Simulation summary

KIF [I4/mmm, no. 139] by PBE0 -> computed electronic band gap 2.9 eV
RuPdSb [F-43m] by HSE (remark: without LO-TO splitting) -> highest-frequency Γ mode without LO–TO splitting 231 cm-1